LAK on r²SCAN geometries gives an O atom (bonded to 1 In and 2 Zn; 3.23 Å from the defect) at interstitial H (charge -1; as H on metal; nearest metals In at 1.7 Å, In at 3.0 Å, Ga at 3.2 Å, In at 3.3 Å and Zn at 3.6 Å) in amorphous InGaZnO4 of low density (4.75 g/cm³) (remark: such values missed their lab check; a learned potential made the glass; usually not the lowest form at this charge) a quadrupole coupling C_Q of ¹⁷O of 4.92 MHz.